Computed values

ordered InTe0.125Se0.125S0.75 in #8, -0.5% biaxial strain in the (010) plane; DFT (r2SCAN); me*: 0.42 mₑ
LaZrNO2 in #51, at 10 GPa; revPBE; me*: 0.51 mₑ
InGa4YN6 in #156; WC; me*: 0.14 mₑ
Cd8SSe7 in Pm, +1.5% shear strain between [100] and [010]; DFT (LDA); me*: 0.05 mₑ
W2SeTe3 in P-3m1; DFT (r2SCAN); me*: 0.53 mₑ
Ga3PAs2 in #25; DFT-PBEsol; me*: 0.05 mₑ
1T-hafnium(IV) sulfide in #164, +3% biaxial strain in the (0001) plane; PBE+D3(BJ) (remark: doubtful); me*: 0.74 mₑ
lanthanum scandium oxide (LaScO3) in #12, at 12 GPa; WC; me*: 1.36 mₑ
WMoTe4 in Pmma; rev-vdW-DF2 (remark: doubtful); me*: 0.47 mₑ
SnC7 in P-43m; GFN1-xTB (tight binding); me*: 0.43 mₑ
LiScBr4 in Cmmm; PBE+D3(BJ) (remark: doubtful); me*: 1.52 mₑ
Ga2InP3 in #156, -0.75% biaxial strain in the (0001) plane; DFT-PBEsol; me*: 0.09 mₑ
ordered Ba0.5Sr0.5FCl in #166; DFT-PBEsol; me*: 1.09 mₑ
ordered InTe0.25Se0.25S0.5, sheet, +1% uniaxial strain in its plane, at right angles to a shortest lattice vector; DFT (r2SCAN); me*: 0.22 mₑ
AgCuCl2 in #156, +3.6% biaxial strain in the (0001) plane; DFT-PBE; me*: 0.22 mₑ
LaAlTa2O8 in #5, -1% biaxial strain in the (100) plane; DFT-PBE; me*: 0.87 mₑ
Na2MoO4 in Fd-3m, +1% uniaxial strain along [001], other dimensions held; rev-vdW-DF2 (remark: doubtful); me*: 4.45 mₑ
Na2Mg2CS in #99, -0.75% biaxial strain in the (001) plane; DFT-PBEsol; me*: 0.17 mₑ
BiSbSeTe2, sheet, -1.5% biaxial strain in its plane; DFT-PBE; me*: 0.10 mₑ
ordered CaZr0.5Hf0.5O3 in #225, on the lattice of Sr2ZrHfO6; DFT-PBEsol; me*: 0.51 mₑ
ordered Mg0.6Zn0.4S in #71, -3% uniaxial strain along [010]; DFT-PBE; me*: 0.31 mₑ
Al3P2As in Pmm2; DFT (r2SCAN); me*: 0.31 mₑ
BaSnGe3O9 in #188, at 8 GPa; DFT-PBEsol; me*: 0.39 mₑ
TiSiC2 in #160, -2% biaxial strain in the (0001) plane; optB88-vdW (remark: doubtful); me*: 0.79 mₑ